Calculated properties

At the HLE16 level, ordered FeGe₄As₁.₅P₂.₅ in P1 shows a photon energy at which the absorption coefficient reaches 10 μm⁻¹ of 1.405 eV, a reflectance (589 nm) of 49.08 %, an index of refraction at 589 nm of 5.115, an index of refraction at 193 nm of 1.296 and an extinction coefficient at 193 nm of 2.819. According to r2SCAN meta-GGA, Ni₂Cu₆Ru in Immm has a calculated density of 9.550 g/cc, an average nearest-neighbor distance ⟨dNN⟩ of 2.472 angstrom, an a-axis lattice constant of 3.663 angstrom, a lattice parameter b of 7.475 angstrom, a length of lattice vector c of 7.617 angstrom and a mean separation ⟨d⟩ between nickel and its 12 closest neighbors of 2.531 angstrom.